We ran HSE06 hybrid DFT on C4 Cd1 Hg1 N4 S1 Se3 (P1, #1) and found that its calculated energy band gap is 3.31 eV.

When Ba1 Pb2 (Pnma, #62) is calculated with HSE06 hybrid DFT (remark: doubtful: the gap is so narrow that the bands may be crossed or inverted), the calculated energy band gap is 0.09 eV.

When As1 Ga2 In1 P2 (Cm, #8) is calculated with HISS, the calculated energy band gap is 2.10 eV.

When Zn5S3SeTe (R3m) (+3% biaxial strain in the (10-10) plane) is calculated with DFT (PBEsol), the calculated energy band gap is 0.00 eV.

When Ti2Re (P-3m1) is calculated with PBEsol+DMFT, the calculated energy band gap is 0.00 eV.

When NbWSi2C4 (P3m1) is calculated with SCAN, the calculated energy band gap is 0.00 eV.

When As1 Nb1 P3 Ta3 (Cm, #8) is calculated with HSE03, the calculated energy band gap is 0.00 eV.

When Cu1 In5 (P4/mmm, #123) (lattice parameters set to AuIn5 values) is calculated with r2SCAN meta-GGA, the calculated energy band gap is 0.00 eV.

When C4 Si2 V1 W1 (P3m1, #156) is calculated with PBEsol+DMFT, the calculated energy band gap is 0.00 eV.

When F1 Rb3 Te1 (Pm-3m, #221) (biaxial ε∥ = +1%, (001) plane) is calculated with HSE06 hybrid DFT, the calculated energy band gap is 2.88 eV.

When P5 Sb1 (Cm, #8) is calculated with TASK, the calculated energy band gap is 0.66 eV.

We ran PBEsol+SOC on Nb1 Rh1 Sb1 (F-43m, #216) and found that its calculated energy band gap is 0.00 eV.

When Al4 Fe1 Ni3 (P4/mmm, #123) (biaxial ε∥ = -1.2%, (100) plane) is calculated with HSE06 hybrid DFT, the calculated energy band gap is 0.00 eV.

We ran HISS on rock-salt aluminum nitride and found that its calculated energy band gap is 7.18 eV. In the lab, AlN (phase not stated) shows a band gap of 6.2 eV (extrapolated to 0 K, Varshni fit).

We ran GW (G0W0@HSE06) on Al1 N3 Sc2 (P-3m1, #164) (biaxial ε∥ = -1.5%, (0001) plane) and found that its calculated energy band gap is 1.69 eV.

When HfPb2O6 (P-31m) is calculated with HSE06 hybrid DFT, the calculated energy band gap is 2.59 eV.